r2SCAN+rVV10 run on a free-standing (101) film of 5 cation layers cut from tetragonal (P42/nmc) HfO2, indexed on a 3.6 × 3.6 × 5.2 Å cell, with 1 NH3 taken up on each face per 45 Å² cell (remark: not checked against measurements; it may have no barrier to the lower form; sensitive to the arrangement of H; only metastable) finished: absolute value of the vacuum-level discontinuity across the film = 0.00 eV, ionization energy shift with respect to the bare film (referenced to the bulk band edge, average of both faces) = -1.39 eV
LDA on r2SCAN+rVV10 geometries run on free-standing (010) slab of monoclinic (P21/c) Hf0.5Zr0.5O2 with 6 cation layers, alternating Hf and Zr planes, 2 H2O adsorbed per 27 Å² cell on each surface (remark: not checked against measurements; sensitive to the arrangement of H) finished: absolute value of the vacuum-level discontinuity across the film = 0.01 eV
LDA on r2SCAN+rVV10 geometries run on free-standing (-101) slab of monoclinic (P21/c) ZrO2 with 8 cation layers, each surface carrying 3 added HF per 35 Å² (remark: not checked against measurements; sensitive to the arrangement of H) finished: absolute value of the vacuum-level discontinuity across the film = 0.00 eV